Calculated properties

DD-PBE0 on HSE06 geometries gives a Fe_i-Sn_Si pair in diamond cubic silicon (Fd-3m) (charge +1, spin 3/2, about C2v symmetry, nucleus: Sn with 4 Si at 2.53 to 2.61 Å and 1 Fe at 2.76 Å, part of the defect, 2.76 Å from the atom with the most spin) a net spin on the atom (in its Voronoi cell) of 0.061 electrons. PBEsol on HSE06 geometries gives a V_Si-V_C pair in 4H-silicon carbide (P63mc) (4H polytype, charge -3, spin 1/2, on the hexagonal site of C and the quasi-cubic site of Si, about Cs symmetry, nucleus: Si with 4 C at 1.87 to 1.89 Å, 3.03 Å from the atom with the most spin) a net spin on the atom (in its Voronoi cell) of 0.018 electrons. DD-PBE0 on HSE06 geometries gives Fe on Si's site in alpha-quartz SiO2 (P3221) (charge 0, spin 2, about C2 symmetry, nucleus: Si with 4 O at 1.61 to 1.62 Å, 3.13 Å from the atom with the most spin, mean of 2 alike) a net spin on the atom (in its Voronoi cell) of 0.010 electrons. PBEsol on HSE06 geometries predicts that a Li_Hf center in baddeleyite-type hafnium oxide (charge -2, spin 1/2, about C1 symmetry, nucleus: Hf with 7 O at 2.04 to 2.22 Å, 2.21 Å from the atom with the most spin) (remark: this charge is never the stable one) has a net spin on the atom (in its Voronoi cell) of -0.011 electrons. HSE06 gives a Ta_i center in beta-silicon nitride (charge +2, spin 3/2, about S6 symmetry, nucleus: Si with 4 N at 1.70 to 1.78 Å, 2.85 Å from the atom with the most spin, mean of 6 alike) a net spin on the atom (in its Voronoi cell) of 0.028 electrons, a net s spin on the atom (in its PAW sphere) of 0.001 electrons, a net p spin on the atom (in its PAW sphere) of 0.002 electrons and a net d spin on the atom (in its PAW sphere) of 0.006 electrons.